Q: What does rev-vdW-DF2 give for an ordered monolayer of the phosphonic acid C6H7O3P (R-PO(OH)2 → RPO3H* + H*, R = phenyl, H* on a surface anion) on bare monoclinic HfO2(-111) (4.58 molecules per nm², 2 per cell) (remark: this kind of calculation missed its lab check; such tilts were far too large; a proton has passed between the heads, so the equation gives their average form)?
A: The mean polar angle of the tail axes w.r.t. the surface normal is 27 degrees.

Task: estimate the rev-vdW-DF2 result for an ordered monolayer of the sulfonic acid C18H38O3S (R-SO3H → RSO3* + H*, R = octadecyl, H* on a surface anion) on TiO₂(101) (anatase, clean surface) (Γ = 5.17 molecules nm⁻², 2/cell) (remark: this kind of calculation missed its lab check; such tilts were far too large).
Answer: mean polar angle of the tail axes w.r.t. the surface normal 26 degrees

Task: estimate the rev-vdW-DF2 result for an ordered monolayer of the thiol C7H8S (R-SH → RS* + ½ H2, R = benzyl) on clean Cu(111) (Γ = 4.55 molecules nm⁻², 2/cell) (remark: this kind of calculation missed its lab check; without the metal adatoms that real thiolates bind; such tilts were far too large).
Answer: mean polar angle of the tail axes w.r.t. the surface normal 16 degrees

Task: estimate the rev-vdW-DF2 result for an ordered monolayer of the thiol C12H10S (R-SH → RS* + ½ H2, R = biphenyl-4-yl) on bare Pt(111) (5 molecules per nm², 2 per cell) (remark: this kind of calculation missed its lab check; such tilts were far too large).
Answer: mean polar angle of the tail axes w.r.t. the surface normal 16.5 degrees